Simulation summary

[PBEsol ΔSCF on r2SCAN+rVV10 geometries] pristine Cu(111), surface Cu atom (bonded to 9 Cu, and to Cl and P of the adsorbate; 0.2 Å above the adsorbate-free surface's top heavy atom) beside reacted PCl3 (split into P (on Cu) and 3 × Cl (on Cu)), adsorbed at a surface density of 1.14 × 10¹⁴ per cm² (remark: its lab check passed, but had no case like this; other products may be lower): Cu 2p3/2 XPS peak position on a Fermi-referenced binding-energy scale calibrated with one measured line = 932.52 eV, XPS chemical shift of Cu 2p3/2 from the substrate component = -0.29 eV